Relaxed structures from a DFT study of these cases:
- C on O's site with added H near the interface of amorphous HfO2 on amorphous InGaZnO4
- C on O's site near the interface of amorphous HfO2 on amorphous InGaZnO4

They can include metastable forms and reference structures, such as a clean host or a free molecule. Learned potentials proposed many of the starting structures, and made any amorphous part.

A periodic cell (CGa20HHf40In20O159Zn20, charge +1), relaxed in r2SCAN:
261
Lattice="11 0 0 0 11 0 0 0 26.3517" pbc="T T T"
O 7.889 1.081 0.075
O 6.042 8.433 0.116
In 1.712 9.366 0.239
O 4.367 5.729 0.406
O 5.197 0.121 0.474
O 3.428 8.312 0.649
Ga 0.86 4.359 0.716
O 10.37 5.608 0.832
In 9.552 2.156 0.903
Zn 5.229 2.051 0.999
O 0.205 7.968 1.151
Zn 6.938 7.484 1.576
O 7.625 9.812 1.553
O 7.162 5.434 1.663
In 4.868 9.595 1.825
In 1.886 1.09 1.893
In 9.683 9.519 1.884
O 0.736 10.318 1.879
O 0.724 2.86 1.976
O 1.827 5.387 2.014
Zn 7.258 0.608 2.142
In 3.616 6.64 2.126
O 3.651 2.228 2.222
Ga 8.995 5.523 2.171
O 8.732 7.441 2.327
O 6.579 2.426 2.396
Ga 0.663 6.816 2.535
O 9.221 3.696 2.593
O 9.214 0.931 2.725
O 5.315 7.751 2.782
O 3.224 10.534 2.779
Zn 2.982 3.857 2.933
Zn 6.184 4.224 2.881
O 2.023 7.861 3.162
O 4.55 4.971 3.522
O 5.838 10.853 3.491
O 10.447 5.943 3.639
Ga 1.706 9.678 3.559
Zn 4.259 1.01 3.717
Zn 8.189 2.49 3.844
In 0.083 3.853 3.783
O 10.222 9.259 3.955
O 1.188 0.641 4.105
In 9.019 7.56 4.539
In 10.158 0.328 4.617
O 1.979 3.986 4.611
O 7.603 5.875 4.579
In 5.712 6.981 4.695
O 7.142 8.519 5.039
Ga 6.747 10.269 4.96
O 6.828 3.145 5.105
O 3.635 6.77 5.124
O 10.077 2.669 5.16
O 8.152 0.486 5.34
O 3.763 1.775 5.44
O 2.233 9.55 5.378
In 3.59 4.737 5.667
Ga 7.237 4.704 5.97
In 2.021 0.617 6.08
Zn 5.486 2.075 6.103
Ga 2.979 8.084 6.166
O 5.57 5.435 6.401
O 9.781 7.511 6.515
O 10.942 10.699 6.534
O 5.944 10.985 6.509
Zn 0.236 8.794 6.829
Ga 10.53 3.103 6.899
O 4.669 8.457 6.935
Ga 7.766 0.897 7.131
O 1.695 7.547 7.346
O 0.043 4.803 7.393
O 8.344 4.781 7.44
O 0.947 1.956 7.469
Ga 9.67 6.082 7.622
Zn 5.485 6.875 7.748
Ga 4.773 10.124 7.662
O 9.204 2.111 7.791
O 6.534 2.191 7.759
O 3.146 4.433 7.755
O 3.052 10.777 7.809
Zn 1.654 5.77 8.098
O 8.442 10.614 8.276
In 10.44 0.463 8.486
Zn 2.162 2.903 8.566
O 7.188 7.19 8.631
O 0.497 9.573 8.917
In 7.842 3.341 9.074
O 4.496 6.302 9.327
In 7.645 9.052 9.278
Ga 2.289 9.956 9.305
O 5.563 10.506 9.327
Zn 5.582 1.443 9.368
O 4.004 2.509 9.397
Ga 4.382 4.414 9.439
O 10.182 6.718 9.364
O 3.633 8.8 9.824
O 6.213 4.411 9.902
O 1.965 5.848 10.024
Ga 10.866 8.323 10.159
O 1.382 3.012 10.376
O 10.112 0.954 10.51
O 7.125 1.76 10.481
O 9.267 3.848 10.466
In 6.389 6.482 10.538
Ga 3.152 7.152 10.545
O 2.236 0.177 10.634
O 9.241 9.043 10.733
Ga 9.665 5.603 10.771
Ga 4.915 9.645 10.945
O 6.489 8.657 10.999
In 3.025 2.011 11.248
O 1.409 8.172 11.16
Ga 1.692 4.558 11.345
In 8.372 0.383 11.445
O 3.646 4.261 11.361
Zn 0.58 0.268 11.552
O 8.211 6.307 11.606
O 0.016 5.125 11.927
O 4.582 6.816 11.888
Zn 6.457 2.662 12.16
O 5.054 1.203 12.305
In 9.969 3.06 12.337
Ga 4.434 5.19 12.745
O 4.352 9.499 12.655
O 10.971 9.836 12.705
In 8.767 8.421 12.789
O 8.222 1.993 12.954
Ga 1.068 8.343 13.037
C 3.883 1.385 13.121
O 0.354 1.615 13.074
O 6.058 4.313 13.082
O 8.012 10.392 13.203
O 1.723 3.976 13.312
Zn 5.575 8.188 13.349
O 2.042 6.724 13.438
O 10.49 7.338 13.393
Zn 7.728 5.604 13.504
H 4.128 2.223 13.808
O 7.246 7.476 13.759
O 9.518 4.487 13.897
Hf 0.351 5.568 14.063
Zn 3.545 10.486 14.129
Zn 10.803 10.944 14.178
Hf 2.008 2.223 14.282
O 4.211 5.49 14.554
O 1.973 8.966 14.671
Hf 7.824 0.909 14.779
O 6.071 2.256 15.161
Hf 3.023 7.146 15.209
O 4.77 8.143 15.177
Hf 5.53 4.183 15.382
O 7.263 5.121 15.445
O 9.466 0.042 15.502
O 1.163 0.402 15.561
O 8.926 2.439 15.747
O 3.453 2.826 15.75
O 0.766 2.899 15.675
O 1.748 5.558 15.813
O 10.276 6.014 15.8
O 6.527 10.848 15.903
Hf 9.061 4.42 16.088
O 3.972 10.581 16.058
Hf 4.88 1.267 16.549
Hf 10.535 1.459 16.723
Hf 5.723 9.114 16.688
Hf 1.251 9.682 16.746
O 7.426 8.087 16.939
O 2.321 7.837 17.055
O 10.745 8.242 17.104
Hf 2.012 3.475 17.298
O 5.442 4.399 17.343
Hf 0.583 6.378 17.357
O 10.855 4.194 17.498
O 10.626 10.666 17.812
O 8.255 4.755 17.887
O 4.981 7.465 17.852
O 6.034 1.55 18.114
Hf 6.677 6.208 18.143
Hf 8.994 8.781 18.106
O 1.15 1.921 18.227
O 3.586 2.335 18.224
O 2.369 10.268 18.239
O 9.408 1.985 18.329
O 2.105 5.192 18.486
O 5.172 9.958 18.555
O 8.021 10.444 18.608
Hf 3.549 8.541 19.005
Hf 5.292 3.297 19.178
Hf 9.822 3.834 19.243
O 10.591 6.098 19.215
O 8.095 7.254 19.194
Hf 9.654 0.438 19.631
Hf 2.616 0.876 19.591
O 5.798 5.416 19.708
O 1.674 7.822 19.667
Hf 6.34 0.251 19.784
O 9.997 8.931 19.939
O 6.889 2.64 20.224
Hf 1.382 5.798 20.317
O 4.605 1.311 20.351
O 0.547 0.225 20.517
O 8.632 4.844 20.471
O 0.465 4.025 20.602
O 3.003 9.999 20.576
O 4.265 7.669 20.662
O 9.714 2.251 20.756
O 4.176 3.873 20.768
Hf 9.259 6.737 20.853
O 8.117 0.212 20.963
Hf 0.789 9.178 21.009
O 2.292 2.026 21.283
O 6.003 9.936 21.472
Hf 4.669 5.772 21.578
O 0.154 7.016 21.695
Hf 0.407 2.268 21.84
Hf 7.613 3.638 21.793
O 2.54 5.954 21.937
O 7.957 7.846 21.885
Hf 4.177 9.267 22.244
Hf 4.149 2.373 22.291
O 6.497 5.258 22.274
Hf 7.909 9.803 22.416
O 10.105 9.593 22.541
O 2.072 8.714 22.565
O 4.038 0.274 22.825
O 8.917 5.553 22.825
O 6.182 2.489 22.892
O 5.077 7.428 23.085
O 4.14 4.323 23.186
O 8.762 2.867 23.289
O 0.621 0.838 23.424
Hf 1.532 6.977 23.406
O 0.435 3.431 23.487
Hf 7.258 6.741 23.558
O 8.525 0.114 24.034
O 7.247 8.781 24.128
O 3.263 2.164 24.276
Hf 9.697 4.434 24.354
Hf 10.419 10.439 24.365
O 3.959 9.312 24.489
O 6.13 0.332 24.568
Hf 7.328 2.014 24.576
O 0.096 6.052 24.555
O 2.949 6.373 24.671
Hf 4.134 0.282 24.858
O 5.893 5.877 24.875
O 0.622 8.658 24.885
Hf 1.205 2.091 24.976
Hf 3.98 4.367 25.149
O 8.516 6.392 25.219
Hf 4.579 7.457 25.28
O 8.216 3.648 25.597
O 5.545 3.097 25.737
Hf 10.176 7.295 25.85
Hf 7.281 10.052 25.801
O 10.816 0.81 25.911
O 10.74 3.338 25.909
O 9.309 9.266 25.923
O 2.245 3.721 26.005
O 2.393 0.428 26.114
Zn 6.795 4.814 26.23

A periodic cell (CGa20HHf40In20O159Zn20, charge +1), relaxed in r2SCAN:
261
Lattice="11 0 0 0 11 0 0 0 26.3517" pbc="T T T"
O 7.825 1.042 0.065
O 6.022 8.383 0.119
In 1.705 9.311 0.239
O 5.158 0.072 0.447
O 4.355 5.693 0.446
Ga 0.841 4.351 0.72
O 3.415 8.259 0.678
In 9.479 2.18 0.895
O 10.336 5.588 0.892
Zn 5.223 2.01 0.998
O 0.202 7.959 1.131
O 7.592 9.776 1.549
Zn 6.977 7.526 1.614
O 7.166 5.444 1.715
In 4.823 9.569 1.825
O 0.734 10.301 1.847
In 1.863 1.053 1.899
In 9.678 9.587 1.866
O 0.753 2.864 1.992
O 1.825 5.384 1.98
Zn 7.254 0.598 2.083
O 3.645 2.158 2.181
In 3.632 6.599 2.227
Ga 8.978 5.521 2.267
O 8.79 7.473 2.299
O 6.614 2.423 2.356
Ga 0.651 6.786 2.492
O 9.251 0.848 2.632
O 9.209 3.665 2.663
O 5.353 7.756 2.788
O 3.191 10.463 2.82
Zn 2.918 3.775 2.877
Zn 6.18 4.205 2.896
O 1.983 7.839 3.152
O 4.495 4.864 3.449
O 5.828 10.868 3.399
O 10.455 5.943 3.649
Ga 1.611 9.634 3.573
Zn 4.221 0.958 3.706
In 0.097 3.857 3.797
Zn 8.134 2.458 3.866
O 10.343 9.311 3.928
O 1.226 0.644 4.087
O 7.697 6 4.524
In 9.14 7.626 4.522
In 10.198 0.397 4.59
O 1.989 4.018 4.581
In 5.816 7.203 4.749
Ga 6.84 10.399 4.832
O 3.7 6.82 4.926
O 6.77 3.287 5.047
O 7.31 8.675 4.98
O 8.175 0.7 5.219
O 10.197 2.639 5.198
O 3.749 1.769 5.384
O 2.099 9.469 5.427
In 3.683 4.796 5.514
Ga 7.291 4.829 5.889
In 2.041 0.651 6.077
Zn 5.434 2.179 6.087
Ga 3.024 8.027 6.085
O 5.984 0.118 6.315
O 5.673 5.634 6.31
O 9.939 7.543 6.474
O 10.99 10.751 6.484
O 4.776 8.492 6.689
Zn 0.423 8.816 6.748
Ga 10.639 3.068 6.937
Ga 7.737 0.98 7.083
O 0.097 4.784 7.388
O 8.365 4.901 7.393
O 1.846 7.454 7.361
O 3.336 4.471 7.533
Ga 4.902 10.156 7.462
O 1.006 1.938 7.61
Ga 9.786 6.113 7.568
O 6.472 2.248 7.734
Zn 5.614 7.008 7.7
O 3.178 10.783 7.707
O 9.2 2.175 7.765
Zn 1.784 5.615 7.985
O 8.49 10.594 8.04
In 10.417 0.402 8.411
O 7.243 7.3 8.683
In 7.831 3.465 8.934
O 0.645 9.568 8.853
O 5.803 10.414 9.012
Zn 2.039 2.306 9.159
Ga 4.262 4.54 9.202
O 4.566 6.452 9.219
Ga 2.421 10.054 9.246
O 10.291 6.681 9.31
In 7.604 9.218 9.269
Zn 5.519 1.389 9.446
O 3.934 2.708 9.583
O 6.147 4.483 9.97
O 2.406 5.455 9.951
Ga 10.957 8.318 10.05
O 3.677 8.931 9.96
O 2.194 0.518 10.308
O 7.198 1.961 10.327
O 10.103 0.905 10.391
In 6.364 6.599 10.523
Ga 3.203 7.161 10.454
O 9.105 3.95 10.581
O 9.348 9.038 10.624
Ga 9.677 5.683 10.752
O 1.245 2.825 10.909
O 1.451 7.863 11.055
O 6.537 8.815 11.107
Ga 4.925 9.833 11.122
O 5.037 0.654 11.25
In 8.344 0.633 11.387
Ga 1.714 4.509 11.432
Zn 0.64 0.497 11.465
In 3.398 1.915 11.611
O 8.219 6.42 11.576
Zn 6.846 3.318 11.732
O 4.577 6.765 11.831
O 0.086 5.294 11.882
O 3.415 4.06 12.042
In 10.067 3.205 12.396
In 8.631 8.421 12.549
O 0.565 9.958 12.635
O 4.197 9.374 12.779
O 8.119 2.166 12.898
Ga 4.437 5.264 12.864
Ga 1.17 8.268 12.945
O 6.147 4.493 13.096
O 8.333 10.504 13.106
O 10.927 1.442 13.155
O 10.465 7.511 13.353
Zn 5.516 8.206 13.43
H 4.599 1.058 13.509
O 2.065 6.665 13.505
O 1.082 3.818 13.627
Zn 7.777 5.757 13.552
C 3.555 1.229 13.787
O 7.229 7.594 13.777
O 9.431 4.625 13.895
Zn 10.431 10.596 13.995
Hf 0.263 5.69 14.109
Hf 1.511 1.993 14.337
Zn 3.29 10.235 14.286
Hf 7.773 1.002 14.683
O 4.207 5.431 14.698
O 1.918 8.812 14.845
O 3.519 2.169 14.938
O 6.162 2.314 15.177
Hf 2.997 7.062 15.35
O 4.744 8.067 15.268
Hf 5.697 4.245 15.369
O 0.896 0.22 15.532
O 7.332 5.266 15.506
O 9.282 10.949 15.508
O 8.925 2.44 15.692
O 6.432 10.824 15.719
O 1.659 5.552 15.899
O 10.216 6.069 15.858
O 0.816 2.632 16.062
Hf 9.075 4.439 16.149
O 3.914 10.465 16.226
Hf 4.86 1.195 16.407
Hf 10.338 1.256 16.683
Hf 5.661 9.113 16.728
Hf 1.198 9.609 16.805
O 7.364 8.079 16.998
O 2.279 7.785 17.198
O 10.681 8.237 17.194
O 5.568 4.469 17.322
Hf 0.526 6.389 17.466
O 3.688 2.656 17.579
Hf 1.847 3.476 17.591
O 10.794 4.264 17.555
O 8.238 4.72 17.923
O 4.911 7.419 17.874
O 10.553 10.638 17.898
O 5.897 1.469 18.068
Hf 6.611 6.205 18.161
Hf 8.911 8.759 18.179
O 9.427 1.979 18.342
O 2.272 10.247 18.325
O 2.033 5.24 18.617
O 5.133 9.848 18.65
O 7.943 10.459 18.626
O 1.27 2.031 18.738
Hf 3.476 8.479 19.043
Hf 5.2 3.284 19.081
O 8.031 7.221 19.244
Hf 9.747 3.843 19.291
O 10.494 6.08 19.302
Hf 9.572 0.428 19.695
O 5.73 5.351 19.714
O 1.563 7.789 19.734
Hf 6.239 0.223 19.782
Hf 2.448 0.705 19.83
O 9.89 8.924 20.007
O 4.393 1.293 20.212
O 6.744 2.542 20.174
Hf 1.291 5.808 20.44
O 8.521 4.801 20.516
O 0.434 0.164 20.642
O 4.085 3.816 20.72
O 0.355 4.035 20.693
O 4.188 7.589 20.692
O 2.891 9.876 20.674
O 9.581 2.251 20.797
Hf 9.165 6.693 20.927
O 8.023 0.194 20.991
Hf 0.67 9.1 21.119
O 2.188 1.983 21.457
O 5.91 9.923 21.49
Hf 4.615 5.701 21.59
Hf 7.506 3.521 21.759
O 0.073 7.009 21.778
Hf 0.291 2.279 21.905
O 7.836 7.825 21.889
O 2.48 5.918 22.021
Hf 4.06 2.351 22.308
O 6.453 5.184 22.28
Hf 4.118 9.19 22.298
Hf 7.823 9.777 22.442
O 2.006 8.664 22.649
O 10.021 9.535 22.595
O 3.971 0.226 22.82
O 6.101 2.407 22.862
O 8.89 5.606 22.861
O 5.037 7.367 23.107
O 4.095 4.275 23.188
O 8.649 2.888 23.317
O 0.522 0.832 23.462
O 0.35 3.43 23.53
Hf 1.477 6.942 23.507
Hf 7.191 6.7 23.57
O 8.467 0.089 24.042
O 7.197 8.737 24.145
O 3.217 2.128 24.285
Hf 9.621 4.428 24.395
Hf 10.346 10.415 24.408
O 6.077 0.289 24.543
O 3.92 9.261 24.514
Hf 7.232 1.999 24.608
O 0.03 6.019 24.631
O 2.912 6.325 24.726
Hf 4.081 0.249 24.853
O 5.837 5.804 24.886
O 0.558 8.615 24.911
Hf 1.153 2.06 25.01
Hf 3.966 4.335 25.175
O 8.436 6.318 25.27
Hf 4.547 7.406 25.34
O 5.523 3.029 25.707
O 8.19 3.592 25.678
Hf 7.216 10.02 25.805
O 10.749 0.803 25.94
O 10.707 3.337 25.933
Hf 10.098 7.272 25.91
O 9.252 9.245 25.933
O 2.221 3.692 26.005
O 2.34 0.389 26.096
Zn 6.829 4.864 26.268

A periodic cell (CGa20HHf40In20O159Zn20, charge +1), relaxed in r2SCAN:
261
Lattice="11 0 0 0 11 0 0 0 26.3517" pbc="T T T"
O 7.854 1.033 0.067
O 6.042 8.383 0.105
In 1.724 9.302 0.231
O 4.376 5.696 0.436
O 5.176 0.074 0.452
Ga 0.868 4.342 0.706
O 3.437 8.258 0.673
In 9.512 2.172 0.887
O 10.358 5.581 0.878
Zn 5.239 2.011 0.995
O 0.221 7.948 1.115
O 7.615 9.765 1.54
Zn 7 7.528 1.6
O 7.19 5.443 1.697
In 4.84 9.567 1.821
O 0.748 10.293 1.839
In 1.881 1.047 1.887
In 9.698 9.571 1.857
O 0.761 2.855 1.979
O 1.847 5.377 1.968
Zn 7.274 0.591 2.074
O 3.658 2.157 2.176
In 3.649 6.602 2.212
Ga 9.001 5.516 2.255
O 8.809 7.467 2.302
O 6.621 2.417 2.366
Ga 0.669 6.778 2.479
O 9.265 0.842 2.626
O 9.222 3.66 2.655
O 5.375 7.753 2.775
O 3.204 10.46 2.817
Zn 2.936 3.776 2.867
Zn 6.194 4.211 2.867
O 1.996 7.835 3.145
O 4.514 4.871 3.436
O 5.846 10.862 3.397
O 10.474 5.936 3.64
Ga 1.619 9.631 3.564
Zn 4.238 0.954 3.699
In 0.112 3.848 3.787
Zn 8.135 2.463 3.86
O 10.36 9.305 3.925
O 1.23 0.649 4.075
O 7.713 5.998 4.525
In 9.158 7.62 4.522
In 10.201 0.396 4.579
O 2.005 4.025 4.57
In 5.839 7.205 4.734
Ga 6.848 10.401 4.838
O 3.724 6.838 4.918
O 7.326 8.677 4.981
O 6.781 3.288 5.057
O 8.18 0.706 5.218
O 10.206 2.643 5.195
O 3.756 1.766 5.374
O 2.105 9.479 5.418
In 3.701 4.811 5.492
Ga 7.299 4.832 5.894
In 2.04 0.661 6.063
Zn 5.433 2.191 6.083
Ga 3.038 8.042 6.073
O 5.989 0.126 6.32
O 5.683 5.648 6.307
O 9.944 7.541 6.482
O 10.99 10.753 6.475
O 4.776 8.52 6.693
Zn 0.428 8.818 6.739
Ga 10.639 3.075 6.934
Ga 7.728 0.998 7.079
O 1.854 7.461 7.34
O 0.092 4.789 7.395
O 8.359 4.912 7.409
O 3.346 4.476 7.507
Ga 4.891 10.182 7.472
O 1.006 1.944 7.604
Ga 9.78 6.12 7.588
O 6.461 2.263 7.738
Zn 5.618 7.033 7.684
O 3.164 10.805 7.707
O 9.196 2.19 7.763
Zn 1.79 5.619 7.94
O 8.473 10.61 8.039
In 10.409 0.402 8.395
O 7.233 7.332 8.682
O 0.628 9.564 8.848
In 7.829 3.469 8.939
O 5.774 10.449 9.035
Zn 2.043 2.302 9.153
Ga 4.279 4.561 9.163
O 4.556 6.474 9.2
Ga 2.397 10.072 9.241
O 10.261 6.669 9.343
In 7.58 9.248 9.279
Zn 5.493 1.427 9.47
O 3.921 2.752 9.603
O 2.394 5.482 9.909
O 6.14 4.508 9.951
O 3.657 8.953 9.952
Ga 10.93 8.325 10.053
O 2.184 0.534 10.308
O 7.181 1.972 10.332
O 10.106 0.913 10.368
Ga 3.187 7.184 10.431
In 6.346 6.625 10.511
O 9.322 9.052 10.621
O 9.032 3.955 10.658
Ga 9.63 5.685 10.793
O 1.258 2.838 10.909
O 1.429 7.854 11.042
O 6.5 8.839 11.112
Ga 4.896 9.878 11.11
O 4.983 0.7 11.273
In 8.359 0.662 11.376
Ga 1.671 4.556 11.351
Zn 0.63 0.523 11.466
In 3.355 1.968 11.639
O 8.178 6.451 11.593
Zn 6.888 3.368 11.726
O 4.552 6.781 11.815
O 0.054 5.27 11.914
O 3.299 4.097 12.119
In 10.031 3.232 12.51
In 8.605 8.436 12.55
O 0.517 9.949 12.59
O 4.162 9.41 12.765
O 8.115 2.178 12.902
Ga 4.399 5.288 12.854
Ga 1.149 8.276 12.931
O 6.109 4.503 13.097
O 8.29 10.521 13.087
O 10.933 1.435 13.159
O 10.431 7.535 13.361
Zn 5.485 8.234 13.397
O 2.02 6.67 13.486
H 4.594 1.167 13.554
Zn 7.684 5.801 13.621
O 0.895 3.791 13.791
O 7.196 7.637 13.797
C 3.553 1.301 13.857
O 9.31 4.699 13.929
Zn 10.421 10.588 13.986
Hf 0.212 5.724 14.147
Zn 3.311 10.271 14.292
Hf 1.491 1.981 14.401
Hf 7.748 0.986 14.664
O 4.165 5.441 14.685
O 1.919 8.832 14.817
O 3.518 2.227 15.042
O 6.148 2.274 15.158
O 4.736 8.071 15.238
Hf 2.978 7.082 15.32
Hf 5.602 4.191 15.353
O 0.843 0.182 15.48
O 9.24 10.922 15.499
O 8.939 2.44 15.641
O 7.195 5.278 15.651
O 6.414 10.811 15.732
O 1.593 5.626 15.846
O 10.14 6.069 15.9
O 0.889 2.502 16.203
Hf 9.014 4.429 16.157
O 3.905 10.443 16.227
Hf 4.873 1.15 16.453
Hf 10.284 1.223 16.677
Hf 5.68 9.065 16.711
Hf 1.208 9.597 16.783
O 7.395 8.065 16.963
O 2.301 7.791 17.186
O 10.703 8.228 17.178
O 5.268 4.197 17.276
O 10.772 4.229 17.527
Hf 0.525 6.37 17.454
Hf 1.799 3.369 17.757
O 4.945 7.388 17.85
O 8.178 4.629 17.943
O 10.552 10.621 17.886
O 3.467 2.2 18.001
O 5.942 1.442 18.08
Hf 6.637 6.149 18.113
Hf 8.925 8.731 18.166
O 9.354 1.948 18.318
O 2.253 10.268 18.301
O 2.021 5.211 18.608
O 5.151 9.841 18.622
O 7.969 10.418 18.627
O 1.035 2.098 18.967
Hf 3.497 8.484 19.033
Hf 5.22 3.192 19.147
O 8.007 7.174 19.206
Hf 9.769 3.791 19.294
O 10.499 6.062 19.279
O 5.737 5.283 19.64
Hf 9.608 0.422 19.683
Hf 2.572 0.773 19.706
O 1.587 7.796 19.723
Hf 6.289 0.177 19.794
O 9.896 8.844 20
O 6.816 2.539 20.194
O 4.522 1.277 20.304
Hf 1.298 5.817 20.443
O 8.553 4.781 20.498
O 0.454 0.128 20.628
O 2.983 9.923 20.614
O 4.09 3.798 20.742
O 0.358 4.064 20.737
O 4.21 7.568 20.66
O 9.629 2.226 20.783
Hf 9.183 6.678 20.899
O 8.069 0.168 20.986
Hf 0.685 9.11 21.091
O 2.263 1.931 21.417
O 5.954 9.889 21.477
Hf 4.62 5.686 21.57
Hf 0.367 2.238 21.848
Hf 7.543 3.537 21.774
O 0.085 6.994 21.77
O 7.864 7.803 21.878
O 2.502 5.922 22.012
O 6.46 5.192 22.245
Hf 4.103 2.324 22.324
Hf 4.141 9.195 22.275
Hf 7.866 9.754 22.438
O 2.035 8.671 22.598
O 10.044 9.518 22.583
O 4.02 0.207 22.831
O 8.888 5.558 22.845
O 6.136 2.415 22.878
O 5.053 7.363 23.092
O 4.116 4.271 23.192
O 8.681 2.858 23.314
O 0.567 0.805 23.44
O 0.382 3.383 23.503
Hf 1.501 6.956 23.494
Hf 7.205 6.688 23.555
O 8.495 0.07 24.041
O 7.226 8.72 24.136
O 3.247 2.104 24.287
Hf 9.662 4.396 24.367
Hf 10.381 10.408 24.392
O 3.925 9.247 24.508
O 6.106 0.277 24.55
Hf 7.262 1.986 24.608
O 0.053 6.006 24.599
O 2.926 6.327 24.718
Hf 4.106 0.227 24.862
O 5.857 5.794 24.872
O 0.591 8.603 24.889
Hf 1.18 2.051 24.985
Hf 3.996 4.332 25.173
O 8.458 6.316 25.254
Hf 4.566 7.402 25.326
O 5.554 3.03 25.711
O 8.226 3.583 25.666
Hf 7.252 10.007 25.796
O 10.774 0.797 25.919
O 10.739 3.329 25.917
Hf 10.124 7.254 25.886
O 9.286 9.231 25.923
O 2.25 3.681 25.995
O 2.362 0.372 26.096
Zn 6.872 4.864 26.244
